compound  symmetry  case  functional  remark  result
fluorinated α-Al2O3(0001), with 10.2 F per nm²  -  reaction AlCl* + F* + HCl(g) → AlCl2* + HF(g) at a top Al atom (originally bonded to 3 F and 3 O), in a rebuilt form of the surface, 1.37 nm² cell  RPBE//r2SCAN+rVV10  not checked against measurements; a state may be metastable; the starting site has a lower form; the surface has many rebuilt forms, and lower ones may exist  ΔE of ligand uptake 0.47 eV
bixbyite In2O3  Ia-3  Cu on In's site, on the In site with 6 O neighbours at a mean 2.18 Å, net spin 2 μB at charge 0 and 1 μB at charge -1, in a metastable form at charge -1  DD-r2SCAN + one-dimensional multiphonon theory with HSE06 coupling  the host also self-traps holes; from an extrapolated curve; other routes probably dominate; such values missed their lab check badly, and real capture can be far faster  hole capture cross-section σp at 300 K via direct multiphonon emission, defect charge q = -1 before capture 3e-19 cm²
Mg-Sn co-doped wurtzite AlN with 16.7% Mg and 16.7% Sn on the cation sites  -  cell and ions relaxed to zero stress, single Al32Mg8Sn8N48 SQS cell  r2SCAN+rVV10  -  effective coordination number (ECN) of Al 3.9; average length of bonds to Al 1.900 Å; effective coordination number (ECN) of Mg 3.9; average length of bonds to Mg 2.053 Å; effective coordination number (ECN) of Sn 3.9; average length of bonds to Sn 2.048 Å
aqueous cleavage of the Ga-O bond of Ga(OH)2(H2O)-OSn(OH)3 (a cluster model of an oxide of In, Ga, Zn or Sn, such as IGZO or ITO) by F⁻  -  microsolvated by 3 extra waters, 1 mol/L etchant, metal binds the entering ligand first  r2SCAN-D4/SMD//B3LYP-D4  this method missed its lab check; the change with temperature is unreliable; the metal has fewer neighbors than in many solids, so may react far more easily than its film; the metal may hold too few waters; ωB97M-V's barriers on metals are below measured ones; forms with a further bridge, which can be much lower, were left out  log10 of the Eyring rate constant per bond (s⁻¹) at 80 °C and 1 M etchant 9.4